{"compound": "polar α-In2Se3-type monolayer Ga2Se3 covered with a monolayer of ZrS2", "system": "(1×1)/(1×1) heterostructure, polar layer lattice-matched by strain, upon switching its polarization from away from to toward ZrS2", "method": "rev-vdW-DF2", "remark": "not checked against measurements; rough, as the gap is nearly or fully closed", "Δ[φ(vacuum above) − φ(vacuum below)] [V]": 1.583}